formula  symmetry  functional  ωLO,max [cm^-1]
MgScGaS4  Pnma, orthorhombic  r2SCAN  433
SbSe2  C2/m, monoclinic  r²SCAN and r²SCAN+rVV10  230
AgP15  P-1, triclinic  r²SCAN and r²SCAN+rVV10  474
Sc3AlO6  Cmc21, orthorhombic  r2SCAN  848